Calculated properties

cubic VOs [No. 221], (110) slab by RPBE (remark: on (110), C next to V, H to Os and V) => RPBE activation energy for CH4 dissociation from the gas phase 0.80 eV, CH4 dissociation TS energy (RPBE) 0.80 eV, dissociative chemisorption energy of CH4 with fragments on neighbouring sites at the RPBE level 0.18 eV
tetragonal KCuSn3 [No. 107], (103) slab by RPBE (remark: on the first side of (103), next to Cu) => RPBE activation energy for CH4 dissociation from the gas phase 1.829 eV, CH4 dissociation TS energy (RPBE) 1.83 eV
orthorhombic Dy3Cu2Ga3 [No. 63], (010) slab by RPBE (remark: on (010), C next to Dy, H to Cu and Dy) => RPBE activation energy for CH4 dissociation from the gas phase 1.217 eV, CH4 dissociation TS energy (RPBE) 1.22 eV, dissociative chemisorption energy of CH4 with fragments on neighbouring sites at the RPBE level 0.70 eV
orthorhombic Ir6ZnAl5 [No. 65], (010) slab by RPBE (remark: on the IrAl side of (010), next to Ir) => RPBE activation energy for CH4 dissociation from the gas phase 0.98 eV, CH4 dissociation TS energy (RPBE) 0.98 eV, dissociative chemisorption energy of CH4 with fragments on neighbouring sites at the RPBE level 0.58 eV